DFT results

Crystal, Case, Functional, Remark, Result
low-density amorphous InGaZnO₄ (5.24 g/cm³), "O atom (bonded to 2 In and 1 Ga at 1.81 to 2.07 Å), melt-quench model no. 4, without defects", LAK on r2SCAN geometries, such values missed their lab check; a learned potential made the glass, ¹⁷O quadrupolar coupling constant C_Q 4.80 MHz
bare TiN(100), "C atom (bonded to 2 H and 2 C) of intact adsorbed Si(nPr)Cl3, coverage 0.86 per nm²", PBEsol ΔSCF on r2SCAN+rVV10 geometries, "not checked against measurements; at best metastable, as a reacted form is lower; a bond of the surface opens; the hole is probably overscreened in this small cell", "core-level C 1s binding-energy shift (relative to C bonded to 2 H and 2 C in gaseous Si(nPr)Cl3, after adding the adsorbate-free surface's work function) -2.40 eV"